## gas-phase reaction InBr3 + H2S → InBr2(SH) + HBr
ωB97M-V//PBE0-D3(BJ) results
remark: not checked against measurements
ΔH(298 K) of reaction: 36.9 kJ/mol
reaction Gibbs energy, ΔrG, at T = 298 K and p = 1 bar: 34 kJ/mol
reaction Gibbs energy, ΔrG, at T = 500 K and p = 1 bar: 32 kJ/mol
reaction Gibbs energy, ΔrG, at T = 700 K and p = 1 bar: 30 kJ/mol

## dissociation of adsorbed CCHCHCHO into adsorbed CCHCCHO and H on Mo(321)
RPBE//rev-vdW-DF2 results
barrier height from the adsorbed reactant to the transition state: 0.31 eV

## amorphous gallium zinc oxide with an atomic Ga:Zn ratio of 1:2, Zn atom (neighbours O at 1.96, 1.97, 1.98 and 1.99 Å; nearest metal Ga at 3.14 Å; 5.21 Å from the defect) at interstitial H (charge 0; as a hydroxyl; nearest metals Ga at 2.4 Å, Zn at 2.5 Å, Ga at 2.6 Å, Zn at 2.7 Å and Zn at 2.8 Å)
LAK on r2SCAN geometries results
remark: not checked against measurements; a learned potential made the glass; the isotropic part lacks core polarization; this form is never the stable one in HSE06
⁶⁷Zn Fermi contact coupling constant: 16.3 MHz
smallest-magnitude ⁶⁷Zn A-tensor principal component: 15.0 MHz
principal value of A(⁶⁷Zn) with the second-largest magnitude: 15.7 MHz
principal ⁶⁷Zn HFCC (largest in magnitude): 18.3 MHz

## nitrogen-doped 2H-WS2 (P63/mmc) at a doping level of 7.7×10²⁰ atoms/cm³ (2.08% S-site substitution), bulk layered crystal, periodic array of neutral dopants, at the undoped r2SCAN+rVV10 lattice, no spin-orbit coupling
TASK on r2SCAN+rVV10 geometries results
remark: the same calculation in HSE06 missed its lab check
calculated bandgap shift of the undoped host with the same number of holes and a uniform compensating background: 0.005 eV
m*_opt (undoped host + jellium, same hole concentration): 0.761 mₑ
unscreened plasma energy Ep of the host crystal with the same hole density compensated by jellium instead of dopant ions: 1.18 eV

## monoclinic InGaZnO4 (P2/m, No. 10), Ir dopant on a Ga site (IrGa), Ga and Zn ordered in rows, charge +1, spin 1/2, about Cs symmetry
HSE06 results
combined contribution of all gallium atoms to the net spin magnetisation: 0.02 electrons
combined contribution of all indium atoms to the net spin magnetisation: 0.00 electrons
combined contribution of all iridium atoms to the net spin magnetisation: 0.65 electrons
combined contribution of all oxygen atoms to the net spin magnetisation: 0.31 electrons
combined contribution of all zinc atoms to the net spin magnetisation: 0.01 electrons

## hydroxylated α-cristobalite SiO2(101) with 4.9 single silanols per nm², reaction O-AlMe(OiPr)* + H2O → O-Al(OH)(OiPr)* + CH4 (co-reactant's ligand exchange; following O-H* + AlMe2(OiPr) → O-AlMe(OiPr)* + CH4; the grafted Al is bonded to one O and one OH of the surface), 1.63 nm² cell
rev-vdW-DF2//r2SCAN+rVV10 results
remark: not checked against measurements
ΔE_ads before reaction (negative if bound): -0.85 eV
reaction energy ΔE, separated reactants → separated products: -1.40 eV
energy of reaction from isolated reactants to adsorbed products, before any product desorbs: -1.53 eV
energy cost of desorbing the gaseous product from the surface: 0.14 eV

## N_O in amorphous In-Ga-Zn-O (In:Ga:Zn = 2:2:1), at an O site originally bonded to In at 2.05 Å, In at 2.07 Å, In at 2.14 Å, Fermi level at the conduction band minimum, against ½N2 and ½O2
DD-PBE0 results
remark: a learned potential made the glass; not checked against measurements, and a related check on crystals missed; one site in one model
defect formation energy, q = +1: 5.61 eV
defect formation energy, q = -1: 3.53 eV

## amorphous In-Ga-Zn-O (In:Ga:Zn = 5:1:3), O atom (neighbours Ga at 1.86 Å (which has 4 O), Zn at 1.96 Å (4 O), In at 2.22 Å (6 O), In at 2.41 Å (6 O)), defect-free, quenched sample 4
HSE06 ΔSCF on r2SCAN geometries results
remark: not checked against measurements; a learned potential made the glass
O 1s BE shift vs. mean O BE of the defect-free film: 0.13 eV